DFT-HSE06 run on (100) Fr1 Na2 P1 surface [Pmmn], 9.9 Å film finished: calculated bandgap = 0.59 eV
DFT-r2SCAN run on Pd1 Sn1 U1 [P6₃/mmc] finished: formation enthalpy = -0.55 eV/atom